Computed values

| Compound | Symmetry | Case | Theory | Lowest zone-center optical phonon frequency (negative if imaginary) [cm-1] |
|---|---|---|---|---|
| iron(III) selenide | R3̄c, rhombohedral | - | HSE06 hybrid DFT | 138.2 |
| Fe₂CoPtNi₂ | P4mm, tetragonal | biaxially strained by -1.6% in the (110) plane | DFT (PBEsol) | 80.29 |
| Rh₂Cu₃ | R3̄m, rhombohedral | - | DFT (PBEsol) | 72.60 |
| Rb₂K₂OBr₂ | I4/mmm, tetragonal | - | BLYP+D3 | 46.20 |